{"compound": "orthorhombic AuAlSTe", "space_group": "No. 24", "method": "DFT (r2SCAN)", "remark": "doubtful: it includes the strain energy of another functional's geometry", "heat of formation [eV atom⁻¹]": -0.48}
{"compound": "CH7N7O4", "space_group": "Pc", "system": "-0.75% biaxial strain in the (001) plane", "method": "rVV10", "energy relative to the unstrained structure [meV/atom]": 0.052, "mean in-plane stress σ_∥ (positive = tensile) [GPa]": -0.119}
{"compound": "V9Nb2", "space_group": "C2/m", "system": "at 12 GPa", "method": "DFT-PBEsol", "electronic DOS in a window of about ±0.4 eV centered on the Fermi energy [states/eV per atom]": 1.471}
{"compound": "tetragonal NbCo4Mo5", "space_group": "No. 123", "system": "on the lattice of NbW4Mo5", "method": "DFT-PBEsol", "magnetization M [μB/atom]": 0.84}
{"compound": "tetragonal Sc3CoAg2", "space_group": "No. 123", "method": "DFT-PBEsol", "atomic volume [Å³ per atom]": 17.7}
{"compound": "tetragonal CaIrAl4Si2", "space_group": "No. 123", "system": "+3.6% shear strain between [100] and [001]", "method": "DFT-PBEsol", "electronic DOS in a window of about ±0.2 eV centered on the Fermi energy [states/eV per atom]": 0.203, "energy relative to the unstrained structure [meV/atom]": 4.242, "shearing stress [GPa]": 2.113}
{"compound": "orthorhombic lead hafnium oxide", "space_group": "No. 46", "system": "+4.5% shear strain between [001] and [010]", "method": "hybrid DFT (HSE06)", "average electron effective mass [mₑ]": 0.41}
{"compound": "tetragonal WO3", "space_group": "P4/ncc", "system": "+0.75% uniaxial strain along [001]", "method": "DFT (r2SCAN)", "remark": "doubtful", "average electron effective mass [mₑ]": 0.31, "experimental value": "unstrained WO3 (P21/c): electron mass = 0.9 m_e (298 K, approximate value)"}